Simulation summary

Task: estimate the mBJ result for orthorhombic Cs2Te3 in Cmc21.
Answer: CBM effective mass 0.44 m0

Task: estimate the DFT-r2SCAN result for hexagonal perovskite Ba5Ta4O15.
Answer: CBM effective mass 0.92 m0